Simulation summary

compound & space group & system & method & root-mean-square displacement of the atoms from their lattice sites [Å] & largest principal strain against the perfect crystal at equal volume (in any cell, uncertain by up to 2 points) [%] \\
\hline
TiSi & Pnma & Si randomly substituted for Ti, concentration 6% on the titanium sublattice, 3.1 per 100 sites overall & PBEsol & 0.12 & 0.9 \\